Simulation summary

We ran DFT-r2SCAN on W (P6/mmm) (remark: without LO-TO splitting) and found that its top zone-centre optical mode is 173 cm⁻¹. We ran HSE12s on HfNb2N (P4/nmm) (remark: without LO-TO splitting) and found that its top zone-centre optical mode is 552 cm⁻¹. We ran DFT-r2SCAN on NaMoTl2F6 (Fm-3m) (remark: without LO-TO splitting) and found that its top zone-centre optical mode is 532 cm⁻¹. We ran PET-OMAD-S (machine-learned potential) on Ti4GaSn (C2/m) (remark: without LO-TO splitting) and found that its top zone-centre optical mode is 281 cm⁻¹. We ran SevenNet-0 (machine-learned potential) on TiPtAl (P63/mmc) (remark: without LO-TO splitting) and found that its top zone-centre optical mode is 285 cm⁻¹. When Na2AlGaS4 (I-4) is calculated with DFT-PBEsol (remark: without LO-TO splitting), the top zone-centre optical mode is 447 cm⁻¹. When MgZnO2 (C222) is calculated with DFT-r2SCAN (remark: without LO-TO splitting), the top zone-centre optical mode is 598 cm⁻¹. We ran PET-MAD-S 1.6 (machine-learned potential) on InGa5AlP7 (R3m) (on the lattice of InGa5AlAs7) (remark: without LO-TO splitting) and found that its top zone-centre optical mode is 411 cm⁻¹. We ran PET-OMat-S (machine-learned potential) on Ru3Zn (P-6m2) (+2% biaxial strain in the (10-10) plane, other dimensions held) (remark: without LO-TO splitting) and found that its top zone-centre optical mode is 262 cm⁻¹. When ZnCd3STe3 (R3m) is calculated with DFT-PBEsol (remark: without LO-TO splitting), the top zone-centre optical mode is 268 cm⁻¹. We ran DFT-PBEsol on LaPdSi (P-6m2) (-2.4% uniaxial strain along [1-100]) (remark: without LO-TO splitting) and found that its top zone-centre optical mode is 322 cm⁻¹. When Al2SiS (I-42d) (+2% uniaxial strain along [100]) is calculated with DFT-PBEsol (remark: without LO-TO splitting), the top zone-centre optical mode is 462 cm⁻¹.